First-principles data

3R-MoS2 [R3m] by PBE+D3(BJ) → crystal density 5.163 g/cm^3, average nearest-neighbor distance ⟨dNN⟩ 2.399 Å, unit-cell parameter a 3.152 Å, lattice parameter c 17.95 Å, mean bond length between the Mo site and its 6 nearest neighbours 2.399 Å; vs measured: density = 5.0098 g/cm³ (3R, single crystal), a = 3.16, c = 18.33 Å (3R)